Simulation summary

| crystal | symmetry | theory | compression modulus [GPa] |
|---|---|---|---|
| Sc<sub>2</sub>Y intermetallic | I4/mmm | PET-OMAD-S (machine-learned potential) | 45 |
| gold scandium sulfide (AuScS<sub>2</sub>) | R-3m | DFT-PBEsol | 70 |